{"formula": "C13H3BBr6F2N2S", "sg": "P-1, #2", "xc": "r²SCAN+rVV10", "computed lowest direct bandgap [eV]": 1.44}
{"formula": "Y5Ni19", "sg": "R-3m", "xc": "DFT (r2SCAN)", "Y 4d projected DOS at the Fermi level (states/eV per Y atom)": 0.36, "Ni 3d projected DOS at the Fermi level (states/eV per Ni atom)": 0.66}
{"formula": "In12Sn3Bi", "sg": "P4/mmm", "case": "119Sn Mössbauer spectrum", "xc": "DFT (r2SCAN)", "site-averaged isomer shift δIS (CaSnO3 or SnO2 reference) [mm/s]": 2.78}
{"formula": "BaHgSe4Si", "sg": "Ama2, #40", "xc": "r²SCAN+rVV10", "number of electrons in occupied 5p states per Ba atom": 6.0, "VBM-referenced center of mass of the occupied Ba 5p partial DOS [eV]": -12.40, "number of electrons in occupied 5d states per Hg atom": 10, "VBM-referenced center of mass of the occupied Hg 5d partial DOS [eV]": -6.37, "number of electrons in occupied 3p states per Si atom": 2.3, "number of electrons in occupied 4p states per Se atom": 4.8}
{"formula": "ordered Zr0.5Ti1.5Co", "sg": "Cmcm, #63", "xc": "DFT (r2SCAN)", "volume dependence of the magnetic moment, ∂ln m/∂ln V": 5.93, "bulk modulus [GPa]": 140}
{"formula": "Au3Ba6Bi", "sg": "P21/m, #11", "xc": "DFT (r2SCAN)", "DOS at the Fermi level (SOC included) [per eV per atom]": 0.55}
{"formula": "Ir5PtS8", "sg": "F-43m, #216", "xc": "DFT (r2SCAN)", "mean interband ε″ (800–2500 nm)": 19}
{"formula": "TaTiW3", "sg": "Cm, #8", "xc": "DFT (r2SCAN)", "width of the energy range where the principal components of Re ε differ in sign [eV]": 0.00, "mean interband ε″ (800–2500 nm)": 52}
{"formula": "tetragonal double perovskite CdO6Sr2W", "xc": "DFT (r2SCAN)", "mass per unit volume [g/cc]": 6.91}
{"formula": "C11H12N4O3S", "sg": "P-1, #2", "xc": "hybrid DFT (HSE06)", "computed band gap [eV]": 3.52}
{"formula": "Er2Li3ScSe6", "sg": "C2/m, #12", "xc": "DFT (r2SCAN)", "remark": "4f levels left out", "ΔE_hull [meV/atom]": 4, "mass per unit volume [g/cc]": 5.50}
{"formula": "BiO3Tl3", "sg": "P21/m, #11", "xc": "DFT (r2SCAN)", "Eg (r2SCAN, no SOC) [eV]": 1.27}
{"formula": "ZrSe2 (zirconium diselenide)", "sg": "P63/mmc, #194", "xc": "r²SCAN+rVV10", "electron effective mass for density of states calculations [m₀]": 6.4, "effective density of states in the conduction band at 300 K [cm^-3]": 4e+20, "energy separation to the next conduction band [eV]": 0.00, "mh* [m₀]": 0.42, "DOS effective mass m*_DOS (holes) [m₀]": 0.95, "Nv at 300 K [cm^-3]": 2.3e+19}
{"formula": "InSTl", "sg": "P21/m, #11", "xc": "r²SCAN+rVV10", "imaginary part of the dielectric constant due to interband transitions at 3 eV": 13, "imaginary part of the dielectric constant due to interband transitions at 5 eV": 7.0}
{"formula": "GaY", "sg": "Pm-3m, #221", "xc": "DFT (r2SCAN)", "ratio of absorption cross-section to particle volume for a small sphere suspended in water at wavelengths of 400 to 700 nm [μm²/μm³]": 11, "ratio of absorption cross-section to particle volume for a small sphere suspended in water at wavelengths of 700 to 1350 nm [μm²/μm³]": 3.0}
{"formula": "CaEuO7P2", "sg": "P-1, #2", "xc": "DFT (r2SCAN)", "heat of formation [eV per atom]": -2.98}